DFT results

Formula & Theory & Remark & log10 of the reverse rate coefficient in s⁻¹ per surface site at 300 °C, for unit coverages of the reacting species \\
\hline
reaction step from MoO2I2* and Si(CH3)3* to MoO2I* and SiI(CH3)3* on the Mo(110) facet & harmonic transition-state theory on r²SCAN+rVV10//rev-vdW-DF2 & the same calculation in rev-vdW-DF2 missed its lab check on barriers; a bond is so stretched that an adsorbate may be little more than its pieces & 4.8 \\
reaction (Cp)* → cyclo[CCHCHCHCH]* + H* on Si-terminated tetragonal MoSi2(112) & harmonic transition-state theory on RPBE//rev-vdW-DF2 & - & 1.8 \\
the reaction SiBr3Cl* → SiBr3* + Cl* on Si/Ti-terminated C54-TiSi2(131) (axes a < b < c) & harmonic transition-state theory on r²SCAN+rVV10//rev-vdW-DF2 & the same calculation in rev-vdW-DF2 missed its lab check on barriers; it probably has a faster way to split; only an estimate, as no saddle converged; a reactant or product has no intact minimum & -11.9 \\
dissociation step *Al(CH3)3Cl → *Al(CH3)2Cl + *CH3 on the (211) facet of Rh & harmonic transition-state theory on RPBE//rev-vdW-DF2 & - & -1.6 \\
N2H4* + F* → NH2NH* + HF* on Ru(0001) & harmonic transition-state theory on RPBE//rev-vdW-DF2 & a lower minimum than the products' lies just after the saddle & 10.4 \\
surface step Al(CH3)2Cl* + TiBr4* → Al(CH3)2BrCl* + TiBr3* on the aluminum-terminated (110) face of Al3Ti & harmonic transition-state theory on RPBE//rev-vdW-DF2 & the program warned about an electronic state; only an estimate, as no saddle converged & 6.5 \\